Computed values

Formula & Symmetry & System & Method & Remark & Result & experimental value \\
\hline
CoW$_{2}$B$_{2}$(100) slab & Immm & film thickness 4.7 Å & DFT-PBE & doubtful: it includes the strain energy of another functional's geometry & surface energy 4.2 J/m2 & - \\
MoW$_{3}$S$_{6}$Se$_{2}$ & Cm & S$_{Se}$[0] (next to 3 W), 36-atom host supercell & DFT (LDA) & - & computed widest gap near the Fermi level 0.750 eV; computed gap between filled and empty levels 0.750 eV & - \\
NiCoWMn & Fmmm & - & PW91 & - & density of states within about 0.4 eV of the Fermi level 1.097 states/eV per atom & - \\
ZrHf$_{2}$C$_{3}$(10$\bar{1}$0) slab & P$\bar{3}$m1 & film thickness 5.7 Å & DFT-PBE & - & surface energy 3.8 J/m2 & - \\
rock-salt LiCl(110) slab & - & film thickness 7.2 Å & PBE+D3 & - & ionization energy 6.9 eV & - \\
gamma-GaSe & R3m & 2D sheet, N = 4 layers & DFT (r2SCAN) & doubtful & electron affinity 4.0 eV & GaSe (phase not stated): electron affinity 3.35 eV \\
Tl4V2O7 & P-3m1 & (10-10) surface, 10.5 Å film & SevenNet-0 (machine-learned potential) & - & surface energy 0.2 J/m2 & - \\
Al$_{2}$GaP$_{2}$As & Imm2 & - & DFT-PBEsol & - & computed widest gap near the Fermi level 1.323 eV; computed gap between filled and empty levels 1.323 eV & - \\
GeO & P4/nmm & - & GLLB-SC & - & hole mass (harmonic mean over directions) 1.839 m_e & - \\
SnGeSb4Te8 & C2/m & - & HSE06@PBE & doubtful: the step to a band edge, which was taken from another method's bands, may not hold here & computed band gap 0.3 eV & - \\
AlPtMo$_{6}$ & Pm$\bar{3}$ & V$_{Pt}$[0], 32-atom host supercell & DFT-PBE & - & density of states within about 0.4 eV of the Fermi level 0.751 states/eV per atom & - \\
Ga$_{2}$PAs & P3m1 & - & SevenNet-0 (machine-learned potential) & - & volume 22 Å³/atom & - \\